compound  symmetry  system  functional  r_min(Mo–Si), charge state q = +3 [Å]  r_min(Mo–Si), charge state q = +2 [Å]
FeSi-type RuSi  P213  interstitial Mo  HSE06  2.25  2.27